First-principles data

According to r2SCAN, the 16 non-hydroxyl O atoms (those within 4 Å of the defect) at an O vacancy holding two H (charge +2; as one H on metal and a hydroxyl; the missing O was bonded to 2 In and 2 Zn; nearest metals Zn at 1.7 Å, Zn at 1.9 Å, In at 2.9 Å, In at 3.4 Å and Ga at 3.5 Å) in melt-quenched amorphous InGaZnO₄ (quench rate 270 K/ps) (remark: not checked against measurements; a learned potential made the glass; includes a lasting rearrangement of the glass; without the cell's charged background, about 0.2 eV higher per unit of positive charge) has a mean initial-state ΔEB(O 1s) relative to the same atoms with no defect of 0.05 eV.